r2SCAN predicts that Ga₂Ru₃Zr₂ (C2/m) has an interband contribution to ε_2 at 3 eV of 21 and an interband contribution to ε_2 at 5 eV of 12.
r2SCAN gives Ga₄LaMg (P6/mmm) an interband contribution to ε_2 at 0.5 eV of 63, an interband contribution to ε_2 at 0.75 eV of 68, an interband contribution to ε_2 at 1 eV of 92, an interband contribution to ε_2 at 1.25 eV of 51, an interband contribution to ε_2 at 1.5 eV of 31 and an interband contribution to ε_2 at 2 eV of 22.
r2SCAN gives HNU (R3̄m) an interband contribution to ε_2 at 0.5 eV of 31, an interband contribution to ε_2 at 0.75 eV of 23, an interband contribution to ε_2 at 1 eV of 13, an interband contribution to ε_2 at 1.25 eV of 10, an interband contribution to ε_2 at 1.5 eV of 6.5 and an interband contribution to ε_2 at 2 eV of 3.6.
r2SCAN+rVV10 gives Ga₂La₂Te (R3̄m) an interband contribution to ε_2 at 0.5 eV of 18, an interband contribution to ε_2 at 0.75 eV of 16, an interband contribution to ε_2 at 1 eV of 11, an interband contribution to ε_2 at 1.25 eV of 16, an interband contribution to ε_2 at 1.5 eV of 16 and an interband contribution to ε_2 at 2 eV of 22.
r2SCAN predicts that In₅La₂Sn (Pbam) has an interband contribution to ε_2 at 0.5 eV of 86, an interband contribution to ε_2 at 0.75 eV of 37, an interband contribution to ε_2 at 1 eV of 34, an interband contribution to ε_2 at 1.25 eV of 34, an interband contribution to ε_2 at 1.5 eV of 35 and an interband contribution to ε_2 at 2 eV of 21.
r2SCAN gives TiNiZn (Cmcm) an interband contribution to ε_2 at 3 eV of 13 and an interband contribution to ε_2 at 5 eV of 6.6.
r2SCAN gives AgIn4Sn4 (I-42m) an interband contribution to ε_2 at 3 eV of 5.2 and an interband contribution to ε_2 at 5 eV of 3.5.
r2SCAN gives Zr3AgGa3 (C2/m) an interband contribution to ε_2 at 0.5 eV of 76, an interband contribution to ε_2 at 0.75 eV of 40, an interband contribution to ε_2 at 1 eV of 31, an interband contribution to ε_2 at 1.25 eV of 23, an interband contribution to ε_2 at 1.5 eV of 21 and an interband contribution to ε_2 at 2 eV of 15.
r2SCAN+rVV10 predicts that AgSe₄Sn₃ (I4/mmm) has an interband contribution to ε_2 at 0.5 eV of 35, an interband contribution to ε_2 at 0.75 eV of 14, an interband contribution to ε_2 at 1 eV of 9.2, an interband contribution to ε_2 at 1.25 eV of 7.5, an interband contribution to ε_2 at 1.5 eV of 13 and an interband contribution to ε_2 at 2 eV of 26.
r2SCAN predicts that Ag₂CaGe (P4/nmm) has an interband contribution to ε_2 at 3 eV of 9.0 and an interband contribution to ε_2 at 5 eV of 5.6.
r2SCAN gives AuLaZn₃ (I4mm) an interband contribution to ε_2 at 3 eV of 8.7 and an interband contribution to ε_2 at 5 eV of 7.1.
r2SCAN+rVV10 predicts that BaBr₅Pt (C2/c) has an interband contribution to ε_2 at 3 eV of 4.4 and an interband contribution to ε_2 at 5 eV of 3.8.